With r2SCAN, we obtain for orthorhombic W₂Mo₂CH₂ (Pbam) a cell volume per atom of 10.3 Å³/atom.
With r2SCAN, we obtain for hexagonal Sr₃SnOS₄ (P6₃/mmc) an E_form of -1.77 eV atom⁻¹.